formula & space group & system & method & remark & computed band gap [eV] & observed \\
\hline
S2 Se4 Ti1 Zr2 & P3m1 & (0001)-plane biaxial strain: +1% & HSE06+D3(BJ) & - & 0.69 & - \\
Mg3V2O8 & Cmce & - & MS-PBEl & - & 3.61 & optical gap = 3.85 eV (fundamental absorption boundary, optical absorption) \\
Mg1 Se5 Sn4 & I4/m & - & LAK & - & 1.16 & - \\
Ga1 S1 Se1 Tl1 & P3m1 & uniaxial [1$\bar{1}$00] strain of +2.25%, laterally clamped & B1WC & doubtful: the step to a band edge, which was taken from another method's bands, may not hold here & 0.82 & - \\